Computed values

monoclinic TiVSe4 (space group C2/m, #12)
functional: r²SCAN+rVV10
electronic DOS at the Fermi energy: 0.27 per eV per atom

monoclinic Sr3Au4In7 (space group C2/m, #12)
functional: r2SCAN meta-GGA
electronic DOS at the Fermi energy: 0.41 per eV per atom